Simulation summary

formula  symmetry  system  functional  result
Li2Ag3In3  Cm  -  PET-OMAD-S (machine-learned potential)  lowest optical phonon frequency at Γ (imaginary shown as negative) 49.27 cm⁻¹
K2Ca2AsBi  P4mm  cell parameters taken from K2Ca2AsSb  MACE-MPA-0 (machine-learned potential)  GH 12.80 GPa; Young's modulus (Voigt–Reuss–Hill average) 33.10 GPa; elastic stiffness c11 48.84 GPa; elastic stiffness c12 12.11 GPa; elastic stiffness c13 19.15 GPa; elastic stiffness c33 41.01 GPa
V3Mn3Ga2N2  P-4m2  -1.5% biaxial strain in the (110) plane  PBE  V/N 11.4 Å³ per atom
AgAuCd2Bi2  R3m  +1% biaxial strain in the (0001) plane, other dimensions held  SevenNet-l3i5 (machine-learned potential)  strain energy 2.095 meV atom⁻¹; mean in-plane normal stress in the tension-positive convention 1.244 GPa